beta-RuP4 in P-1 / RPBE / formation enthalpy: -0.42 eV per atom